{"formula": "AlPd3", "sg": "Pm-3m", "xc": "r2SCAN", "density of electronic states g(E) within roughly 0.4 eV on either side of the Fermi level [states/eV per atom]": 0.680}
{"formula": "V4WCr3N4", "sg": "Amm2", "xc": "r2SCAN", "density of electronic states g(E) within roughly 0.4 eV on either side of the Fermi level [states/eV per atom]": 0.489}